Simulation summary

Within DFT-r2SCAN, Sr on the Hf site (Sr(Hf)) in monoclinic HfO₂ (M_tot = 1 μ_B at q = +1, M_tot = 0 μ_B at q = 0, metastable state at q = 0) (remark: such values missed their lab check) is found to have an effective phonon energy ħΩ in charge state +1, along the +1/0 configuration coordinate of 26 meV, an energy released on relaxing charge state 0 from the equilibrium geometry of charge state +1 to its own of 1.26 eV, a Huang–Rhys factor S for relaxation in charge state 0 from the geometry of charge state +1 of 34, an effective phonon energy ħΩ in charge state 0, along the +1/0 configuration coordinate of 32 meV and a spectral width of the emission at T = 0 K (e⁻ capture, initial q = +1) of 0.61 eV.
Tl at a substitutional site (Tl(Si)) in Si-I (net spin moment: 1 μB for charge 0, 0 μB for charge -1) was studied in DD-r2SCAN (remark: such values missed their lab check), where its effective phonon energy ħΩ in charge state 0, along the 0/-1 configuration coordinate equals 17 meV, its energy released on relaxing charge state -1 from the equilibrium geometry of charge state 0 to its own equals 0.13 eV, its Huang–Rhys factor S for relaxation in charge state -1 from the geometry of charge state 0 equals 5.9, its effective phonon energy ħΩ in charge state -1, along the 0/-1 configuration coordinate equals 21 meV and its spectral width of the emission at T = 0 K (e⁻ capture, initial q = 0) equals 0.13 eV.
The Mg–vacancy complex (Mg(Si)–Vac(N)) in beta-Si₃N₄ (N site, CN = 3 (Si), d_avg = 1.73 Å, M = 1 μB (q = 0), 0 μB (q = -1)) was studied in HISS (remark: one charge is never the lowest (negative U); such values missed their lab check), where its effective phonon energy ħΩ in charge state 0, along the 0/-1 configuration coordinate equals 27 meV, its energy released on relaxing charge state -1 from the equilibrium geometry of charge state 0 to its own equals 2.04 eV, its Huang–Rhys factor S for relaxation in charge state -1 from the geometry of charge state 0 equals 45, its effective phonon energy ħΩ in charge state -1, along the 0/-1 configuration coordinate equals 42 meV and its spectral width of the emission at T = 0 K (e⁻ capture, initial q = 0) equals 0.65 eV.
Within DD-r2SCAN, Zn on Ga's site in wurtzite GaN in P63mc (net spin 1 μB at charge 0 and 0 μB at charge -1) (remark: such values missed their lab check) is found to have an effective phonon energy ħΩ in charge state 0, along the 0/-1 configuration coordinate of 25 meV, an energy released on relaxing charge state -1 from the equilibrium geometry of charge state 0 to its own of 0.63 eV, a Huang–Rhys factor S for relaxation in charge state -1 from the geometry of charge state 0 of 14, an effective phonon energy ħΩ in charge state -1, along the 0/-1 configuration coordinate of 39 meV and a spectral width of the emission at T = 0 K (e⁻ capture, initial q = 0) of 0.44 eV.